Simulation summary

Q: What does r2SCAN meta-GGA give for Li2MnSn3O8 (lithium manganese tin oxide) (#166)?
A: The magnetisation μ0M in r2SCAN is 0.00 T.

Q: What does r2SCAN meta-GGA give for intermetallic FeCoPt2 (#123)?
A: The magnetisation μ0M in r2SCAN is 1.28 T, the self-consistent anisotropy field in r2SCAN is 19.2 T, the self-consistent bound on the energy product in r2SCAN is 325 kJ/m³ and the self-consistent magnetic hardness κ in r2SCAN is 2.74.

Task: estimate the r2SCAN meta-GGA result for τ-manganese aluminum (#123).
Answer: magnetisation μ0M in r2SCAN 0.00 T

Q: What does r2SCAN meta-GGA give for MnCuPo2 (P4/nmm)?
A: The magnetisation μ0M in r2SCAN is 0.00 T.

Task: estimate the r2SCAN meta-GGA result for TaFeC (P4/mmm).
Answer: magnetisation μ0M in r2SCAN 0.00 T

Q: What does r2SCAN meta-GGA give for intermetallic Mn5Os2Ga (#115)?
A: The magnetisation μ0M in r2SCAN is 0.51 T, the self-consistent anisotropy field in r2SCAN is 67.5 T, the self-consistent bound on the energy product in r2SCAN is 51 kJ/m³ and the self-consistent magnetic hardness κ in r2SCAN is 8.16.